First-principles data

DFT (r2SCAN) predicts that Al-Mg-Si-Ti-O glass (cation ratio Al:Mg:Si:Ti = 60:19:15:6) (remark: a learned potential made the glass) has a computed band gap Eg including band-tail states of 3.19 eV.
r2SCAN with HSE06's shift gives Zr-Zn-O glass (cation ratio Zr:Zn = 64:36) (remark: a learned potential made the glass) a computed Tauc band gap of 4.87 eV and a refractive index (633 nm) of 2.138.
DFT (r2SCAN) predicts that Ta-Ti-O glass (cation ratio Ta:Ti = 75:25) (remark: a learned potential made the glass) has a static dielectric constant of 22.5.
r2SCAN+rVV10 predicts that amorphous Ge21Sb13Te66 (remark: a learned potential made the glass) has a material density of 5.572 g cm⁻³, a Young modulus of 20.9 GPa, a mean coordination of 2.67, an average bond distance of 2.758 Å and an E_form of 0.0406 eV/atom.
r2SCAN+rVV10 predicts that Hf-Ti-Bi-O glass (cation ratio Hf:Ti:Bi = 56:33:11) (remark: a learned potential made the glass) has a material density of 7.712 g cm⁻³, a Young modulus of 131 GPa, a mean cationic coordination number ⟨CN⟩ of 6.14, an average bond distance of 2.083 Å and an E_form of -3.37 eV/atom.
r2SCAN with HSE06's shift gives amorphous As21Si15Te64 (remark: a learned potential made the glass; this method failed a lab check: Tauc gap, between like materials) a computed Tauc band gap of 0.952 eV.
r2SCAN with HSE06's shift predicts that Zr-Ti-Pb-O glass (cation ratio Zr:Ti:Pb = 50:28:22) (remark: a learned potential made the glass) has a computed Tauc band gap of 3.86 eV and a refractive index (633 nm) of 2.255.
r2SCAN+rVV10 predicts that amorphous Al50Si50 oxynitride with 35% N (remark: a learned potential made the glass) has a material density of 2.913 g cm⁻³, a Young modulus of 159 GPa, a mean cationic coordination number ⟨CN⟩ of 4.17, an average bond distance of 1.761 Å and an E_form of -2.35 eV/atom.
r2SCAN+rVV10 gives Se-Te-P glass (40 at.% Te and 9 at.% P, balance Se) (remark: a learned potential made the glass) a material density of 4.845 g cm⁻³, a Young modulus of 16.6 GPa, a mean coordination of 2.20, an average bond distance of 2.527 Å and an E_form of 0.0785 eV/atom.
DFT (r2SCAN) gives B-Al-Si-O glass (cation ratio B:Al:Si = 43:29:28) (remark: a learned potential made the glass) a static dielectric constant of 4.60.
r2SCAN+rVV10 gives amorphous Zr50Bi39Ti11 oxide (remark: a learned potential made the glass) a material density of 6.661 g cm⁻³, a Young modulus of 85.2 GPa, a mean cationic coordination number ⟨CN⟩ of 5.90, an average bond distance of 2.175 Å and an E_form of -2.79 eV/atom.
r2SCAN with HSE06's shift predicts that Sb-Te-P-As glass (35 at.% Te, 15 at.% P and 10 at.% As, balance Sb) (remark: a learned potential made the glass; this method failed a lab check: Tauc gap, between like materials) has a computed Tauc band gap of 0.453 eV.
r2SCAN+rVV10 gives La-Hf-Pb-O glass (cation ratio La:Hf:Pb = 50:42:8) (remark: a learned potential made the glass) a material density of 7.663 g cm⁻³, a Young modulus of 90.3 GPa, a mean cationic coordination number ⟨CN⟩ of 6.26, an average bond distance of 2.324 Å and an E_form of -3.59 eV/atom.
r2SCAN with HSE06's shift predicts that Se-S-As glass (31 at.% S and 13 at.% As, balance Se) (remark: a learned potential made the glass; this method failed a lab check: Tauc gap, between like materials) has a computed Tauc band gap of 1.76 eV.
r2SCAN with HSE06's shift predicts that C-B-N glass (25 at.% B and 10 at.% N, balance C, ρ = 3.268 g/cm³) (remark: a learned potential made the glass; this method failed a lab check: refractive index) has a refractive index (633 nm) of 2.963.
r2SCAN+rVV10 predicts that Si-K-B-O glass (cation ratio Si:K:B = 50:29:21) (remark: a learned potential made the glass) has an average bond distance of 2.114 Å and an E_form of -2.73 eV/atom.